Simulation summary

Calculations on the initial uptake of bis(tert-butylimido)bis(dimethylamido)molybdenum after the inhibitor acetic acid (100 Pa; a layer with a one-molecule gap in each cell wherever it stays) on bare (100) face of TiN vs. amorphous SiO2 with 4.1 OH per nm² (partial pressure of the precursor: 10 Pa) with transition-state theory on optB88-vdW//r²SCAN+rVV10 (no better than guessing on published processes) (remark: r2SCAN+rVV10 missed its lab check on sticking probabilities; first steps on ideal surfaces, not a film's selectivity; one patch of a glass that a learned potential made; the slab has a lower form; this approach missed its lab check on selectivity; uptake on SiO2 is rough; uptake on TiN(100) may be too low) yield a log10 of the uptake rate on TiN(100) over that on SiO2 (150 °C) of -21.0.